Calculated properties

At the r2SCAN+rVV10 level, AgBaSe2 [P4/nmm, tetragonal] shows an unscreened Drude plasma energy of 4.29 eV, a minimum unscreened ħω_p over polarizations of 0.07 eV, a lowest volume plasmon energy E_p of 1.98 eV, an energy width of the transparent range above the plasmon of 0.36 eV, a solar absorptivity of the opaque material of 55 % and a T_vis of a 10 nm film of 85 %.
According to r2SCAN+rVV10, KPa2S5 [Immm] has a distance between the nearest protactinium and sulfur atoms of 2.62 angstrom and a distance between the nearest potassium and sulfur atoms of 3.41 angstrom.
At the r2SCAN meta-GGA level, CsN2Nb [Fd-3m, cubic] shows a pressure derivative of the band gap of 30.1 meV/GPa, a calculated band gap volume deformation potential of -3.12 eV, a calculated direct-gap volume deformation potential a_V of -3.15 eV and a bulk modulus of 104 GPa.
According to r2SCAN meta-GGA, Au3Y3Zn8 [C2/m, monoclinic] has an atomic volume of 18.1 Å³ per atom.
According to r2SCAN+U shifted to the HSE06 gap, Br6MgRbU [P-31c, trigonal] has a refractive index extrapolated to infinite wavelength of 1.74, an electronic dielectric constant of 3.02, an index of refraction at 589 nm of 1.79, a static electronic birefringence of 0.031, a double refraction for 589 nm light of 0.040 and an Abbe number V_d of 17.
At the r2SCAN+U+rVV10 level, Br5FeKLi [C2/c, monoclinic] shows a distance to the convex hull of 45 meV atom⁻¹ and a crystal density of 3.42 g/cm³.
At the r2SCAN meta-GGA level, AuF6Mg [R-3, rhombohedral] shows an unsigned on-site spin magnetic moment (Au, w/ SOC) of 0.41 Bohr magnetons and a total spin magnetic moment with spin-orbit coupling of 0.98 μB per formula unit.
At the r2SCAN meta-GGA level, AgCaMg2 [P4/nmm, tetragonal] shows an atomic volume of 25.1 Å³ per atom.
At the r2SCAN meta-GGA level, Ga4In4Mg [I4/mmm, tetragonal] shows an atomic volume of 21.9 Å³ per atom.
According to r2SCAN meta-GGA, MnP2SrTc [I-4m2, tetragonal] has a Sr 4d partial density of states at the Fermi level per eV per Sr atom of 0.24, a Tc 4d partial density of states at the Fermi level per eV per Tc atom of 0.66, a Mn 3d partial density of states at the Fermi level per eV per Mn atom of 0.38 and a P 3p partial density of states at the Fermi level per eV per P atom of 0.15.
At the r2SCAN + SOC level, Br4Cl2Fr2Se [I4/mmm, tetragonal] shows a spin splitting ΔE_VB of 0.00 meV, a spin-splitting parameter α of the valence band of 0.00 eV Å, a spin-orbit-induced spin splitting in the conduction band of 0.00 meV and a conduction band spin splitting parameter α_c of 0.00 eV Å.
According to r2SCAN meta-GGA, BaGeIn2Pd [I4mm, tetragonal] has a distance between the nearest palladium and germanium atoms of 2.54 angstrom, a distance between the nearest palladium and indium atoms of 2.73 angstrom and a distance between the nearest barium and germanium atoms of 3.44 angstrom.